DFT-HSE06 predicts that LiSr2AgAs2 [P-6m2] (on the lattice of LiSr2AgP2) has a calculated minimum direct band gap of 1.232 eV.
B3PW91 gives ordered Mg0.25Hg0.75S0.5Se0.5 [Fmm2] a calculated minimum direct band gap of 1.275 eV.
rev-vdW-DF2 predicts that Mo3S3Se2Te [Cm] has a calculated minimum direct band gap of 1.244 eV.
HLE17 gives Li3Ti3Ir3SnSi2 [Imm2] (+2.25% biaxial strain in the (100) plane, other dimensions held) a calculated minimum direct band gap of 1.047 eV.